Computed values

crystal	space group	system	method	substitution energy [eV]
Ca3Pd9B2Ge	P-3	Cd at the Ca position (CdCa) (12-fold site), 1 in 9	HSE06	1.03
Ca3Mg2Ag	P4/mmm	In at the Mg position (InMg), 1 in 8	PET-OMat-S (machine-learned potential)	-0.98
LaCu2Al3	P6/mmm	Pd at the Cu position (PdCu), 1 in 18	r2SCAN+rVV10	-1.31
WCrCo2	P4/mmm	Ta at the W position (TaW), 1 in 8	SevenNet-0 (machine-learned potential)	-0.14